Calculated properties

Within HSE06, Ag4Au2TaNbSe4S4 (Pmm2) (remark: doubtful: it includes the strain energy of another functional's geometry) is found to have an energy of mixing from Ag4Au2TaNbS8 and Ag4Au2TaNbSe8 in the P-4m2 structure of -2.274 meV/atom.
ordered Ag2AuTa0.5Nb0.5Se3.5S0.5 (#6) was studied in HSE06 (remark: doubtful: it includes the strain energy of another functional's geometry), where its energy of mixing from Ag4Au2TaNbS8 and Ag4Au2TaNbSe8 in the P-4m2 structure equals -1.720 meV/atom.